Simulation summary

When Ni at the fcc Cu Σ9 (221)[1-10] symmetric tilt GB (areal solute density 1/0.77 nm⁻²) is calculated with r²SCAN (remark: not checked against measurements), the free-surface segregation energy from a substitutional site in bulk Cu (negative if bound) (solute at its most stable site on either fracture surface) is 0.03 eV.